At the DFT-PBEsol level, a neutral vacant C site (VC) (site 2 of 2) in TaC in P6_3mc, #186 (32-atom cell) shows a mean outward relaxation of the nearest neighbours around the defect of -0.212 Å and a largest atomic shift in the host crystal of 0.236 Å.
At the DFT-r2SCAN level, neutral Si on the Ge site (SiGe) (site 3 of 9) in ordered Ge0.75Si0.25 in P3m1, #156 (36-atom cell) shows a mean outward relaxation of the nearest neighbours around the defect of -0.041 Å and a largest atomic shift in the host crystal of 0.045 Å.
According to DFT-PBE, a neutral vacant Si site (VSi) (site 8 of 10) in GeCSi10 in P1, #1 (48-atom cell) has a mean outward relaxation of the nearest neighbours around the defect of -0.518 Å and a largest atomic shift in the host crystal of 1.500 Å.
At the PBE+D3(BJ) level, neutral S on the Se site (SSe) (site 1 of 3) in ordered In0.75Ga0.25Se0.75S0.25 in P3m1, #156 (32-atom cell) shows a mean outward relaxation of the nearest neighbours around the defect of -0.030 Å and a largest atomic shift in the host crystal of 0.031 Å.